Computed values

ordered Ta$_{0.625}$Nb$_{0.375}$C [R$\bar{3}$m], N substituting for C (site 1 of 4), doped with 4.17% nitrogen by BLYP => density of states N(E) averaged over approximately E$_{F}$ ± 0.4 eV 0.344 states/eV per atom
CdSiPAs [Cc] by PET-OMat-S (machine-learned potential) => formation energy -0.2 eV atom⁻¹
Cu$_{2}$SrB$_{2}$O$_{6}$ [I4/mcm] by HSE (remark: not the ground state; doubtful) => calculated maximum gap around the Fermi energy 3.357 eV
AlZn$_{3}$Sc$_{4}$ [R$\bar{3}$m] by GGA-PBEsol => lowest ω$_{opt}$(Γ) (< 0 if imaginary) 97.99 cm^-1
Al$_{2}$GaY [P4/mmm], In substituting for Al, sublattice concentration 1/16 by HSE => substitution energy E$_{sub}$ 0.1 eV
rocksalt InSe, Sc substituting for In, doped with 3.7% scandium by r²SCAN (remark: doubtful: the k-mesh, or the interpolation on it, may be too coarse) => density of states N(E) averaged over approximately E$_{F}$ ± 0.4 eV 0.361 states/eV per atom
Al$_{3}$GaP$_{3}$As, slab model of the (11$\bar{2}$0) surface, about 10 Å thick, orientation given in the ordered crystal's axes, with antimony in place of the outermost arsenic by HISS+SOC => calculated VBM–CBM gap 2.4 eV
β-SrCN$_{2}$(10$\bar{1}$0) surface [R$\bar{3}$m], t$_{film}$ = 5.7 Å by GGA-PBEsol => E$_{vac}$ − E$_{CBM}$ 2.9 eV